Compound, Symmetry, System, Functional, Result
C15 NbCo2, Fd-3m, "Lu substituting for Nb, 1 in 8", DFT-PBEsol, density of states N(E) averaged over approximately E_F ± 0.4 eV 1.442 states/eV per atom; spin polarisation in the vicinity of the Fermi level -5.34 %; total spin magnetic moment of the cell 3.454 Bohr magnetons; largest single-site spin moment (m_max) 0.236 Bohr magnetons
WN, Pm-3m, "C substituting for N, 1 in 12", rMS-RPBEl, density of states N(E) averaged over approximately E_F ± 0.4 eV 0.285 states/eV per atom